Simulation summary

We ran RPBE on a 5-atom Al cluster on TiN(111), with a full layer of O in the places of the next N (unreacted with the surface) (remark: the same calculation in r2SCAN+rVV10 missed its lab check; a larger cell may hold a lower, longer shape; an idealized termination; the flat form isn't level) and found that its energy of the heaped or upright form less the flat-lying form is -0.36 eV.
We ran DD-RSH-CAM on substitutional W on the Zr site in Pb2ZrTiO6 (PZT 50/50) [R3m, no. 160] (remark: spin-orbit coupling matters here, and is left out; less sure for a partly filled d or f shell) and found that its transition level above valence band (+2/+1) is 3.15 eV, its transition level below conduction band (+2/+1) is 1.24 eV, its transition level above valence band (+1/0) is 3.43 eV and its transition level below conduction band (+1/0) is 0.96 eV.
When gaseous GeMe2I (name: iododimethylgermanium) is calculated with ωB97M-V//ωB97X-D3(BJ) (remark: not checked against measurements), the vertical ionization energy is 7.71 eV, the adiabatic ionization energy is 6.77 eV and the adiabatic electron affinity is 2.26 eV.
We ran r²SCAN+rVV10 on adsorbed SiH4 on β-Si3N4(0001) with surface densities of 6.0 nm⁻² NH2 and 6.0 nm⁻² NH (intact molecule, surface coverage 0.67 nm^-2) and found that its shortest nonbonded distance from adsorbate Si to surface N is 3.26 Å and its largest change in Si-H bond length on adsorption is 0.007 Å.
We ran transition-state theory on ωB97M(2)//PBE0-D3(BJ) on the gas-phase reaction Al(nBu)Cl2 → AlHCl2 + C4H8 (C4H8: 1-butene) (remark: not checked against measurements) and found that its log10 of the high-pressure rate constant in s⁻¹ (200 °C) is -2.9, its log10 of the high-pressure rate constant in s⁻¹ (300 °C) is -0.1 and its log10 of the high-pressure rate constant in s⁻¹ (400 °C) is 1.9.
We ran HSE06-D3(BJ)//r²SCAN+rVV10 with a ωB97M-V cluster correction on the etch step (*O)SiF3 + H2(g) → *OH + SiHF3(g) (H2 breaking the last Si-O back bond; once the site has reacted with 2 HF) on amorphous SiO2 surface bearing 4.1 OH per square nanometer (Si center with bond distances of 1.56, 1.57 and 1.57 Å to F and 1.60 Å to O before reaction, 1.60 Å bond cleaved, 1.45 nm² simulation cell) (remark: r2SCAN+rVV10 missed its lab check on barriers; one patch of a glass that a learned potential made; one site of one small amorphous model; the surface is metastable, as it has a lower form) and found that its activation barrier (from the adsorbed state) is 2.52 eV, its transition-state energy (relative to the separated reactants) is 2.43 eV and its reverse barrier (from the adsorbed products) is 1.63 eV.
When the F–vacancy complex (F(O)–V(Zr)) in baddeleyite (zirconia) (charge -3, on the O site with 3 Zr at 2.05 to 2.16 Å, atom: F with 2 Zr at 2.08 to 2.18 Å and 2 O at 2.52 to 2.69 Å, part of the defect) is calculated with HSE06 ΔSCF on r²SCAN geometries (remark: such values missed their lab check, which had only other elements), the core-level F 1s binding-energy shift (relative to F on O's site at charge +1) is -1.89 eV.
When a surface Al atom (bonded to 3 N, and to N of the adsorbate; 0.1 Å above the adsorbate-free surface's top heavy atom) beside intact adsorbed SiMe3(NMe2) on bare AlN(10-10) (coverage 1.08 per nm²) is calculated with HSE06 ΔSCF on r²SCAN+rVV10 geometries (remark: its lab check passed, but had no case like this; its calibration, in a metal, may not carry over; at best metastable, as a reacted form is lower), the core-level Al 2p3/2 binding energy (from the vacuum level of the adsorbate-free surface, calibrated to one measured line) is 77.85 eV.